First-principles data

cubic Lu3Al5O12 (space group Ia-3d) / r2SCAN meta-GGA / energy offset between the first and second valence bands: 0.00 eV
HfV2O7 (space group Pa-3) / r2SCAN meta-GGA / energy offset between the first and second valence bands: 0.00 eV
monoclinic Cd2P3I (space group C2/c) / r2SCAN meta-GGA / energy offset between the first and second valence bands: 0.49 eV
triclinic C11H12N4 (space group P-1) / r2SCAN+rVV10 / energy offset between the first and second valence bands: 0.15 eV
orthorhombic Bi3AsO7 (space group C222_1) / r2SCAN meta-GGA / energy offset between the first and second valence bands: 0.00 eV
orthorhombic ordered Na0.5Li0.5LuF4 (space group Cmcm) / r2SCAN meta-GGA / energy offset between the first and second valence bands: 0.00 eV
monoclinic C7H2Cl3N (space group P2_1/c) / r2SCAN+rVV10 / energy offset between the first and second valence bands: 0.00 eV
Sr7SnP6 (space group Ibam) / r2SCAN+rVV10 / energy offset between the first and second valence bands: 0.00 eV
RaThP2 (space group R-3m) / r2SCAN+rVV10 / energy offset between the first and second valence bands: 0.00 eV
rock-salt BaO (space group Fm-3m) / r2SCAN+rVV10 / energy offset between the first and second valence bands: 0.17 eV
ZrP2O6F2 (space group P-3m1) / r2SCAN+rVV10 / energy offset between the first and second valence bands: 0.35 eV
orthorhombic AgCO2N3 (space group Pbcm) / r2SCAN meta-GGA / energy offset between the first and second valence bands: 0.00 eV
monoclinic C13H17N3O (space group Cc) / r2SCAN+rVV10 / energy offset between the first and second valence bands: 0.02 eV
tetragonal KPaO2S (space group P4mm) / r2SCAN meta-GGA / energy offset between the first and second valence bands: 0.00 eV
hexagonal Sb3NS3 (space group P6_3/m) / r2SCAN+rVV10 / energy offset between the first and second valence bands: 0.00 eV
orthorhombic CsCuZnS2 (space group Cmme) / r2SCAN+rVV10 / energy offset between the first and second valence bands: 0.26 eV
rhombohedral NaDySeS (space group R3m) / r2SCAN meta-GGA / energy offset between the first and second valence bands: 0.00 eV
hexagonal LiRaSb (space group P6_3/mmc) / r2SCAN+rVV10 / energy offset between the first and second valence bands: 0.00 eV
FrLiZnS2 (space group I-4m2) / r2SCAN meta-GGA / energy offset between the first and second valence bands: 0.00 eV
monoclinic K3Tb(PO4)2 (space group P2_1/m) / r2SCAN meta-GGA / energy offset between the first and second valence bands: 0.00 eV
monoclinic ScSnF5 (space group C2/c) / r2SCAN meta-GGA / energy offset between the first and second valence bands: 0.52 eV
pseudocubic Si3P4 (space group P-43m) / r2SCAN meta-GGA / energy offset between the first and second valence bands: 0.00 eV
monoclinic C7H12O6 (space group P2_1) / r2SCAN+rVV10 / energy offset between the first and second valence bands: 0.00 eV
monoclinic La2SiO5 (space group C2/c) / r2SCAN meta-GGA / energy offset between the first and second valence bands: 0.00 eV
tetragonal RbK2TeF (space group P4/mmm) / r2SCAN+rVV10 / energy offset between the first and second valence bands: 0.00 eV
monoclinic KLiMgCl4 (space group P2_1/m) / r2SCAN+rVV10 / energy offset between the first and second valence bands: 0.11 eV
C10H9F2N3O (space group P-1) / r2SCAN+rVV10 / energy offset between the first and second valence bands: 0.08 eV
Li2SnF6 (space group P42/mnm) / r2SCAN meta-GGA / energy offset between the first and second valence bands: 0.07 eV
rhombohedral ordered Mg0.75Zn0.25Br2 (space group R-3m) / r2SCAN+rVV10 / energy offset between the first and second valence bands: 0.00 eV
K3InP2 (space group Ibam) / r2SCAN+rVV10 / energy offset between the first and second valence bands: 0.00 eV
triclinic C12H8P8 (space group P-1) / r2SCAN+rVV10 / energy offset between the first and second valence bands: 0.00 eV
Rb3BaMg2Cl9 (space group P-3m1) / r2SCAN+rVV10 / energy offset between the first and second valence bands: 0.00 eV